amorphous gallium zinc oxide with an atomic Ga:Zn ratio of 1:5, Zn atom (bonded to 3 O; to 4 O without the defect; 2.77 Å from the defect) at an O vacancy holding one H (charge +1; as H on metal; the missing O was bonded to 5 Zn; nearest metals Zn at 2.1 Å, Zn at 2.1 Å, Zn at 2.4 Å, Zn at 2.4 Å and Zn at 2.8 Å) by HSE06 on r2SCAN geometries (remark: such values missed their lab check; a learned potential made the glass) -> C_Q(⁶⁷Zn) 52.2 MHz
wurtzite GaN, F–F defect pair (F_i–F_i), charge -1, Cs symmetry, further mode above the host's phonon bands: the 3rd highest of 3, largest on an N with 4 Ga as neighbours by r²SCAN -> harm. freq. 762 1/cm